Lu$_5$LiS$_8$ (C2/m, monoclinic)
functional: an optimally tuned hybrid (PBE-based)
tuned SR EXX fraction: 32.0 %
position variance ⟨r²⟩ − ⟨r⟩² of the tuning Wannier function: 2.23 Å²

PrMoO3 (Pnma)
functional: r2SCAN+U
remark: 4f moments left out
largest site-resolved magnetic moment: 1.68 μ_B
μ_0M_s: 0.00 T
magnetic energy difference ΔE = E$_{other}$ − E$_{FM}$ (lowest-energy other order): -79 meV per magnetic atom

BaZn(CO3)2 (R-3c)
functional: HSE
calculated minimum direct band gap: 5.93 eV

ErMg3 (Fm-3m)
functional: GGA-PBE
remark: 4f levels left out
calculated band gap: 0.00 eV

SnBaS$_3$ (Pnma, orthorhombic)
functional: HSEsol
calculated band gap: 1.67 eV

Pt$_5$Y (P6/mmm, hexagonal)
functional: r²SCAN
atomic volume: 18.0 Å3/atom

Sc$_2$BC$_2$ (I4/mmm, tetragonal)
functional: r²SCAN
net magnetic moment μ: 0.00 μ_B/atom

Li2CoW2O8 (P-1)
functional: GGA-PBE
net magnetic moment μ: 0.00 μ_B/atom

BeCrVB$_2$ (P4$_2$/mnm, tetragonal), non-spin-polarized
functional: r²SCAN
mass per unit volume: 5.21 g/cm³
energy of cohesion: 5.30 eV atom⁻¹
Fermi-level density of states: 0.966 per eV per atom

CeOs4P12 (Im-3)
functional: r2SCAN+rVV10
calculated band gap: 0.34 eV
experiment: optical gap = 0.3 eV (filled skutterudite, optical)

Li$_2$SiF$_6$ (P312, trigonal)
functional: r2SCAN0
enthalpy of formation: -3.46 eV atom⁻¹
experiment: Li2SiF6 (P321): formation enthalpy = -688.9 kcal/mol (298 K)

Zn$_3$Rh$_2$Ca (P6/mmm, hexagonal)
functional: r²SCAN
enthalpy of formation: -0.50 eV atom⁻¹